Calculated properties

Compound  Symmetry  System  Theory  Remark  Result  experimental value
Ba3Ga2Sb4  C2/m, #12  holes in the valence band  HSE06 + SOC  -  Seebeck coefficient at 300 K and a carrier concentration of 1e+18 cm⁻³ -8 μV/K; Seebeck coefficient at 300 K and a carrier concentration of 1e+19 cm⁻³ -8 μV/K; Seebeck coefficient at 300 K and a carrier concentration of 1e+20 cm⁻³ -3 μV/K  -
TaN(11-20) [P-62m] on top of cubic RuAl(100)  -  -  r2SCAN+rVV10  -  work function of TaN minus that of RuAl 0.82 eV  -
fergusonite YNbO4  C2/c, #15  Nb(Y) center, at the chemical potential limit most favorable to the defect  r2SCAN with HSE06 band edges  further charges may be stable  defect formation energy of the +2 charge state for EF at the valence band edge -6.16 eV; defect formation energy of the +1 charge state for EF at the valence band edge -2.82 eV; defect formation energy of the 0 charge state for EF at the valence band edge 1.31 eV  -
HfO2  Pca21  Ti on Hf's site, in the growth that favours it most  r2SCAN with HSE06 band edges  -  defect formation enthalpy with the Fermi energy at midgap 0.56 eV  -
BaBiO3  R-3, #148  -  r2SCAN meta-GGA  -  Bi quadrupolar coupling magnitude 70.1 MHz; highest-frequency Bi NQR line 11.7 MHz  -
RbBaFeH6  F-43m  -  r2SCAN meta-GGA  -  energy separation between the spin-up and spin-down valence band maxima 0.78 eV; opposite-spin conduction band edge above the CBM 0.27 eV  -
A-type Y2O3  P-3m1, #164  Ho(Y) center, at the chemical potential limit most favorable to the defect  r2SCAN with HSE06 band edges  further charges may be stable  defect formation enthalpy with the Fermi energy at midgap 0.22 eV  -
Rh4AuGa3  P4/mmm, #123  -  r2SCAN meta-GGA  -  EFG tensor eigenvalue Vzz for Au -0.88 ×10²¹ V/m²; quadrupole asymmetry parameter for gold 0.00; Au quadrupolar coupling magnitude 11.7 MHz; highest-frequency Au NQR line 5.84 MHz  -
Hf2Ni5Ir  Pbam, #55  -  r2SCAN meta-GGA  -  EFG tensor eigenvalue Vzz for Hf 2.84 ×10²¹ V/m²; quadrupole asymmetry parameter for hafnium 0.31; Hf quadrupolar coupling magnitude 231 MHz; highest-frequency Hf NQR line 49.0 MHz; EFG tensor eigenvalue Vzz for Ir -15.1 ×10²¹ V/m²; quadrupole asymmetry parameter for iridium 0.27  -
FeGa3  P42/mnm  on the r2SCAN structure  G0W0@r2SCAN, plus r2SCAN's shift by spin-orbit coupling  -  calculated direct gap Eg^dir 0.83 eV  -
MnCoSi–3C-SiC(001) interface  -  -  r2SCAN with HSE06 band edges  this method failed its lab check  n-type Schottky barrier 0.32 eV  -
Pb2V2O5(SeO3)2  P-1  on the r2SCAN structure  G0W0@r2SCAN  -  calculated energy band gap 4.04 eV  Pb2V2O5(SeO3)2 (triclinic): band gap = 2.39 eV
SiSn (9.375% Sn)/Ge heterojunction, (001) orientation, at the in-plane lattice constant of Ge  -  -  HSE06 + SOC  the electron barrier from the first layer into the second missed its lab check  VBM of Si0.90625Sn0.09375 relative to Ge -0.484 eV; calculated band gap of Si0.90625Sn0.09375 0.662 eV  -
Ni5Ir  P4/mmm  -  r2SCAN + SOC  -  magnetocrystalline anisotropy constant 0.31 MJ/m³; MAE 0.022 meV per magnetic atom  -
Fm-3m NaI(100) on P3121 GeO2(10-11)  -  -  r2SCAN+rVV10  -  separation work 0.25 J m⁻²; interface dipole -0.92 eV  -
BaMg4AuZn2  R-3m, #166  recoil-free γ-ray resonance absorption by gold-197  r2SCAN meta-GGA  -  quadrupole splitting ΔEQ of Au 0.92 mm/s; EFG tensor eigenvalue Vzz for Au 8.68 ×10²¹ V/m²; quadrupole asymmetry parameter for gold 0.00  -
La5Ni2Au2  Cmce  197Au Mössbauer spectrum  r2SCAN meta-GGA  -  quadrupole splitting ΔEQ of Au -1.60 mm/s; EFG tensor eigenvalue Vzz for Au -13.7 ×10²¹ V/m²; quadrupole asymmetry parameter for gold 0.80  -
Sr2CoAuN  P4/mmm, #123  recoil-free γ-ray resonance absorption by gold-197  r2SCAN meta-GGA  -  quadrupole splitting ΔEQ of Au -0.53 mm/s; EFG tensor eigenvalue Vzz for Au -4.97 ×10²¹ V/m²; quadrupole asymmetry parameter for gold 0.00  -
Rb3Ce3HfS8  R-3m, #166  -  r2SCAN+rVV10 shifted to the HSE06 gap  -  calculated offset of the absorption onset above the band gap 0.16 eV; ideal solar cell efficiency η (thickness L = 0.5 μm, direct absorption) 5.9 %  -
Ag2NpBr6  P-31m, #162  -  r2SCAN+rVV10  -  dNN(Np–Br) 2.78 Å; dNN(Ag–Br) 2.86 Å  -
ScMn2Al4  I4/mmm, #139  -  r2SCAN meta-GGA  With all its spins parallel, the crystal lies 16 meV per spin above this order in r2SCAN, which is far less than in the model. So its spins don't follow the model, and none of these values can be relied on  θCW -488 K  -
MnAu2Br6  C2/c  -  r2SCAN+U+rVV10  -  Au quadrupolar coupling magnitude 212 MHz; highest-frequency Au NQR line 114 MHz  -
HfTi2Fe3  P4/mmm, #123  -  r2SCAN + SOC  -  orbital magnetic moment of titanium with spins along c -0.008 μ_B; Ti orbital moment for magnetization along [110] -0.008 μ_B  -
V6Au  R-3  -  r2SCAN meta-GGA  -  Au quadrupolar coupling magnitude 49.4 MHz; highest-frequency Au NQR line 24.7 MHz  -